Calculated properties

Ge0.08Si0.26As0.22Se0.44 glass by r2SCAN with HSE06's shift (remark: a learned potential made the glass; this method failed a lab check: Tauc gap, between like materials) => theoretical Tauc bandgap E_g 1.794 eV
amorphous Si51H29B13O7 at 1.870 g/cm³ by r2SCAN+rVV10 (remark: a learned potential made the glass) => elastic modulus 58.307 GPa, mean coordination 3.878, average bond length 2.182 Å, ΔE_f -0.097 eV atom⁻¹, hydrostatic pressure -0.085 GPa
amorphous Zr51La20Ta19Cu10 by r2SCAN (remark: a learned potential made the glass; the alloy has partly unmixed) => harmonic c_V at 500 K 0.214 J/g·K, harmonic c_V at 600 K 0.215 J/g·K
O-Si glass (33.3 at.% Si, balance O), point defect Co_Si, averaged over sites by HSE06 (remark: this method failed its lab check; a learned potential made the glass; HSE06 spreads holes too much in silica) => ε(+/0) − E_v 0.22 eV, donor ionization energy (+/0) 7.27 eV, acceptor ionization energy (0/−) 2.68 eV, E_c − ε(0/−) 4.81 eV, ε(−/2−) − E_v 5.66 eV, E_c − ε(−/2−) 1.83 eV
Si-N-O glass (40 at.% N and 20 at.% O, balance Si), point defect Cu_i, averaged over sites by HSE06 (remark: this method missed its lab check in oxides; a learned potential made the glass) => unrelaxed charge transition level from E_VBM, +2 → +1 in the +2 geometry 1.47 eV, E_CBM − ε_vert(+2→+1) 3.34 eV, unrelaxed charge transition level from E_VBM, 0 → +1 in the 0 geometry 1.37 eV, E_CBM − ε_vert(0→+1) 3.31 eV, unrelaxed charge transition level from E_VBM, 0 → -1 in the 0 geometry 4.30 eV, E_CBM − ε_vert(0→-1) 0.39 eV
Y0.44Zr0.25Al0.22Hf0.09O1.67 glass by r2SCAN+rVV10 (remark: a learned potential made the glass) => mass density 5.407 g/cc, elastic modulus 135.193 GPa, average number of nearest neighbors per cation 6.158, average bond length 2.167 Å, ΔE_f -3.672 eV atom⁻¹
Hf0.37Al0.33Sc0.3O1.69 glass by r2SCAN+rVV10 (remark: a learned potential made the glass) => harmonic c_V at 100 K 0.152 J/g·K, harmonic c_V at 150 K 0.243 J/g·K, harmonic c_V at 200 K 0.318 J/g·K, harmonic c_V at 250 K 0.376 J/g·K, harmonic c_V at 300 K 0.419 J/g·K, harmonic c_V at 400 K 0.476 J/g·K
amorphous nickel-aluminum-phosphorus (80 at.% Ni, 14 at.% Al and 6 at.% P) by r2SCAN (remark: a learned potential made the glass) => mass density 7.903 g/cc, mean coordination 12.163, average bond length 2.489 Å, ΔE_f -0.199 eV atom⁻¹
Zr0.5Nb0.29Ta0.21 glass by r2SCAN (remark: a learned potential made the glass; some cells are partly ordered) => specific electrical resistance at 300 K (Kubo-Greenwood) 131 micro-ohm cm
silicon yttrium oxynitride glass (Y/(Si+Y) = 0.09, N/(N+O) = 0.17) by r2SCAN+rVV10 (remark: a learned potential made the glass) => mean Born charge of N -2.07 e, mean Born charge of O -1.75 e, mean Born charge of Si 3.22 e, mean Born charge of Y 3.35 e
Si0.82N0.12O0.06 glass (mass density 2.374 g cm⁻³) by r2SCAN with HSE06's shift (remark: a learned potential made the glass; this method failed a lab check: refractive index) => refractive index at a wavelength of 633 nm 3.694
Ge0.2Sb0.15Te0.37Se0.28 glass by r2SCAN+rVV10 (remark: a learned potential made the glass; this method failed its lab check; its conductivities tend to be low) => vibrational thermal conductivity at 100 K in the Allen–Feldman model 0.128 W/mK, vibrational thermal conductivity at 150 K in the Allen–Feldman model 0.133 W/mK, vibrational thermal conductivity at 200 K in the Allen–Feldman model 0.135 W/mK, vibrational thermal conductivity at 250 K in the Allen–Feldman model 0.136 W/mK, vibrational thermal conductivity at 400 K in the Allen–Feldman model 0.138 W/mK, vibrational thermal conductivity at 500 K in the Allen–Feldman model 0.138 W/mK
silicon barium lanthanum oxynitride glass (Ba/(Si+Ba+La) = 0.26, La/(Si+Ba+La) = 0.13, N/(N+O) = 0.13) by r2SCAN+rVV10 (remark: a learned potential made the glass; this method failed its lab check; its conductivities tend to be low) => vibrational thermal conductivity at 100 K in the Allen–Feldman model 0.312 W/mK, vibrational thermal conductivity at 150 K in the Allen–Feldman model 0.406 W/mK, vibrational thermal conductivity at 200 K in the Allen–Feldman model 0.472 W/mK, vibrational thermal conductivity at 250 K in the Allen–Feldman model 0.521 W/mK, vibrational thermal conductivity at 400 K in the Allen–Feldman model 0.608 W/mK, vibrational thermal conductivity at 500 K in the Allen–Feldman model 0.639 W/mK
silicon aluminum oxynitride glass (Al/(Si+Al) = 0.26, N/(N+O) = 0.68) by r2SCAN+rVV10 (remark: a learned potential made the glass) => mass density 2.943 g/cc, elastic modulus 197.932 GPa, average number of nearest neighbors per cation 4.057, average bond length 1.754 Å, ΔE_f -1.679 eV atom⁻¹
amorphous In51Si27Ge22 oxide by r2SCAN+rVV10 (remark: a learned potential made the glass) => mean Born charge of Ge 3.38 e, mean Born charge of In 3.26 e, mean Born charge of O -1.89 e, mean Born charge of Si 3.29 e
amorphous As35Si9Te43.7S12.3 by HSE06 (remark: a learned potential made the glass) => theoretical E_g excluding tail states 1.569 eV